Computed values

HSE06+D3 run on XeF4 (space group I4/m), +3% shear strain between [001] and [110] finished: average nearest-neighbor distance = 1.949 Å, min. F–1NN distance = 1.949 Å, maximum distance from F to its first-shell neighbors = 1.949 Å
r2SCAN+rVV10 run on C₁₀H₁₀Br₂N₂Pd (space group C2/m), (100)-plane biaxial strain: -3%, cell clamped out of plane finished: average nearest-neighbor distance = 1.251 Å, min. H–1NN distance = 1.081 Å, maximum distance from H to its first-shell neighbors = 1.085 Å